ZrPt₉Zn₂ [P4/mmm, #123]
functional: DFT-r2SCAN
per-atom electron population of the occupied Zr(4d) states: 3.0
normalized first moment of the occupied Zr 4d projected density of states about EF: -3.67 eV
per-atom electron population of the occupied Pt(5d) states: 9.0
normalized first moment of the occupied Pt 5d projected density of states about EF: -3.39 eV
per-atom electron population of the occupied Zn(3d) states: 10
normalized first moment of the occupied Zn 3d projected density of states about EF: -7.02 eV

Zr₃Fe₂Ge₄ [C2/m, #12]
functional: DFT-r2SCAN
per-atom electron population of the occupied Ge(4p) states: 3.0
normalized first moment of the occupied Ge 4p projected density of states about EF: -3.76 eV

Y7Ta3O18 [P-1]
functional: DFT-r2SCAN
per-atom electron population of the occupied Y(4d) states: 1.1
band center ε_4d − E_VBM of occupied Y states: -2.60 eV
per-atom electron population of the occupied Ta(5d) states: 2.3
band center ε_5d − E_VBM of occupied Ta states: -3.98 eV
per-atom electron population of the occupied O(2p) states: 4.9
band center ε_2p − E_VBM of occupied O states: -2.20 eV

MgNiZn [Imma, #74]
functional: DFT-r2SCAN
per-atom electron population of the occupied Ni(3d) states: 9.1
normalized first moment of the occupied Ni 3d projected density of states about EF: -1.67 eV
per-atom electron population of the occupied Zn(3d) states: 10
normalized first moment of the occupied Zn 3d projected density of states about EF: -7.53 eV

C₆H₁₄ClGdN₁₀O₇ [P1̄, #2]
functional: r²SCAN+rVV10
per-atom electron population of the occupied O(2p) states: 4.8
band center ε_2p − E_VBM of occupied O states: -3.78 eV
per-atom electron population of the occupied N(2p) states: 3.4
band center ε_2p − E_VBM of occupied N states: -4.76 eV
per-atom electron population of the occupied H(1s) states: 0.5
band center ε_1s − E_VBM of occupied H states: -6.70 eV

RbCdIn₂Br₅ [I4/mcm, #140]
functional: r²SCAN+rVV10
per-atom electron population of the occupied In(5p) states: 0.9
per-atom electron population of the occupied Br(4p) states: 5.5
band center ε_4p − E_VBM of occupied Br states: -2.68 eV

LaPd₂Sn₂ [P4/nmm, #129]
functional: DFT-r2SCAN
per-atom electron population of the occupied La(5d) states: 2.0
normalized first moment of the occupied La 5d projected density of states about EF: -2.14 eV
per-atom electron population of the occupied La(4f) states: 0.1
normalized first moment of the occupied La 4f projected density of states about EF: -1.69 eV
per-atom electron population of the occupied Pd(4d) states: 9.3
normalized first moment of the occupied Pd 4d projected density of states about EF: -3.36 eV

K₂AgGaF₆ [Fm3̄m, #225]
functional: DFT-r2SCAN
per-atom electron population of the occupied K(3p) states: 6.0
band center ε_3p − E_VBM of occupied K states: -12.56 eV
per-atom electron population of the occupied Ag(4d) states: 9.9
band center ε_4d − E_VBM of occupied Ag states: -0.88 eV
per-atom electron population of the occupied Ga(4s) states: 0.4
band center ε_4s − E_VBM of occupied Ga states: -7.45 eV

RbTl2InBr4 [P2/m]
functional: r²SCAN+rVV10
per-atom electron population of the occupied Rb(4p) states: 6.0
band center ε_4p − E_VBM of occupied Rb states: -10.50 eV
per-atom electron population of the occupied Tl(6s) states: 2.0
band center ε_6s − E_VBM of occupied Tl states: -4.36 eV
per-atom electron population of the occupied Tl(6p) states: 0.8
per-atom electron population of the occupied In(5s) states: 1.9

CsKHg₂Sb₂ [P3̄m1, #164]
functional: r²SCAN+rVV10
per-atom electron population of the occupied Cs(5p) states: 6.0
normalized first moment of the occupied Cs 5p projected density of states about EF: -9.45 eV
per-atom electron population of the occupied K(3p) states: 6.0
normalized first moment of the occupied K 3p projected density of states about EF: -14.63 eV
per-atom electron population of the occupied Hg(5d) states: 9.9
normalized first moment of the occupied Hg 5d projected density of states about EF: -7.53 eV

ordered Cs₀.₇₅K₀.₂₅Au [Pmmm, #47]
functional: DFT-r2SCAN
per-atom electron population of the occupied Cs(5p) states: 6.0
band center ε_5p − E_VBM of occupied Cs states: -8.88 eV
per-atom electron population of the occupied K(3p) states: 6.0
band center ε_3p − E_VBM of occupied K states: -14.25 eV
per-atom electron population of the occupied Au(5d) states: 9.9
band center ε_5d − E_VBM of occupied Au states: -2.51 eV

La₂O₂(SeO₃) [Pc, #7]
functional: DFT-r2SCAN
per-atom electron population of the occupied La(5d) states: 1.2
band center ε_5d − E_VBM of occupied La states: -2.01 eV
per-atom electron population of the occupied La(4f) states: 0.2
band center ε_4f − E_VBM of occupied La states: -1.10 eV
per-atom electron population of the occupied Se(4p) states: 2.1
band center ε_4p − E_VBM of occupied Se states: -5.22 eV